{"formula": "rhombohedral BiAgP2Se6", "sg": "R-3, rhombohedral", "xc": "r²SCAN+rVV10", "per-axis rms displacement of Ag atoms from equilibrium at 298 K [Å]": 0.265, "per-axis rms displacement of Bi atoms from equilibrium at 298 K [Å]": 0.152, "per-axis rms displacement of P atoms from equilibrium at 298 K [Å]": 0.140, "per-axis rms displacement of Se atoms from equilibrium at 298 K [Å]": 0.163}
{"formula": "CsCl-type RhSc", "xc": "r²SCAN", "per-axis rms displacement of Sc atoms from equilibrium at 298 K [Å]": 0.073, "per-axis rms displacement of Rh atoms from equilibrium at 298 K [Å]": 0.070}
{"formula": "hexagonal strontium chromium nitride Sr3CrN3", "sg": "P63/m, hexagonal", "xc": "r²SCAN", "per-axis rms displacement of Sr atoms from equilibrium at 298 K [Å]": 0.092, "per-axis rms displacement of Cr atoms from equilibrium at 298 K [Å]": 0.078, "per-axis rms displacement of N atoms from equilibrium at 298 K [Å]": 0.097}
{"formula": "orthorhombic scandium sulfide Sc2S3", "sg": "Pnma, orthorhombic", "xc": "r²SCAN", "per-axis rms displacement of Sc atoms from equilibrium at 298 K [Å]": 0.095, "per-axis rms displacement of S atoms from equilibrium at 298 K [Å]": 0.095}
{"formula": "tetragonal strontium bromide SrBr2", "sg": "P4/n, tetragonal", "xc": "r²SCAN+rVV10", "per-axis rms displacement of Sr atoms from equilibrium at 298 K [Å]": 0.128, "per-axis rms displacement of Br atoms from equilibrium at 298 K [Å]": 0.135}
{"formula": "CaAl2Se2S2", "sg": "Cccm", "xc": "r²SCAN", "per-axis rms displacement of Ca atoms from equilibrium at 298 K [Å]": 0.132, "per-axis rms displacement of Al atoms from equilibrium at 298 K [Å]": 0.101, "per-axis rms displacement of Se atoms from equilibrium at 298 K [Å]": 0.105, "per-axis rms displacement of S atoms from equilibrium at 298 K [Å]": 0.106}
{"formula": "Ba3In2MoO9", "sg": "Immm", "xc": "r²SCAN", "per-axis rms displacement of Ba atoms from equilibrium at 298 K [Å]": 0.085, "per-axis rms displacement of In atoms from equilibrium at 298 K [Å]": 0.060, "per-axis rms displacement of Mo atoms from equilibrium at 298 K [Å]": 0.056, "per-axis rms displacement of O atoms from equilibrium at 298 K [Å]": 0.105}
{"formula": "tetragonal calcium magnesium manganese selenide CaMg2MnSe4", "sg": "I4/mmm, tetragonal", "xc": "r²SCAN", "per-axis rms displacement of Ca atoms from equilibrium at 298 K [Å]": 0.094, "per-axis rms displacement of Mg atoms from equilibrium at 298 K [Å]": 0.122, "per-axis rms displacement of Mn atoms from equilibrium at 298 K [Å]": 0.124, "per-axis rms displacement of Se atoms from equilibrium at 298 K [Å]": 0.095}